DFT results

At the DFT-r2SCAN level, Ag substituting for Si at the (112)[1-10] symmetric tilt grain boundary in C11b MoSi2 (one solute atom per 0.82 nm²) (remark: not checked against measurements; the solute relaxes over 1 Å off that site) shows an impurity segregation energy at the most favourable site with respect to a substitutional lattice site in bulk MoSi₂ (negative = exothermic) of -0.91 eV.
At the DFT-PBEsol level, Cu substituting for Si at the coincidence interface of tetragonal MoSi2(110) with Ti-terminated TiN(111) (one solute atom per 0.71 nm², matched at 4:9 surface cells, rotated by 0.1°, TiN strained by 0.9% and 0.6%) (remark: not checked against measurements; an idealized interface, with no sites tried inside the TiN) shows an impurity segregation energy at the most favourable site with respect to a substitutional lattice site in bulk MoSi₂ (negative = exothermic) of -0.57 eV.
At the DFT-r2SCAN level, Cl substituting for Si at the coincidence interface of tetragonal MoSi2(110) with β-Si3N4(0001) (substituting at the Si site of greatest compression, areal density one solute per 0.53 nm², 3:1 cell matching, rotation angle 29.9°, Si₃N₄ in-plane strains of 3.1% and 2.8%) (remark: not checked against measurements; an idealized interface, with no sites tried inside the Si3N4; the solute relaxes over 1 Å off that site) shows a solute segregation energy, referenced to a substitutional site in bulk MoSi₂ (negative values favour segregation) of -1.00 eV.